crystal  system  theory  remark  isotropic hyperfine parameter a(⁶⁹Ga) [MHz]  b(⁶⁹Ga) (axial hf term, A∥ = a + 2b) [MHz]
GaN (gallium nitride)  Cd–In defect pair (Cd_Ga–In_Ga), charge 0, spin 1/2, about Cs symmetry, nucleus: Ga with 4 N at 1.94 to 1.95 Å, 4.36 Å from the atom with the most spin, mean of 2 alike  r²SCAN on HSE06 geometries  the isotropic part lacks core polarization; in a test radical the isotropic part was over 25% off the all-electron value  -12.9  0.56